Simulation summary

Compound; Theory; Minimum adsorbate–surface C–Rh distance [Å]; Minimum adsorbate–surface H–Rh distance [Å]; Intra-adsorbate C–H bond length [Å]; Longest carbon-carbon bond length in the adsorbate [Å]
CH3C(CH)CH3 adsorbed on the Rh (111) facet; rev-vdW-DF2; 2.00; 1.87; 1.18; 1.51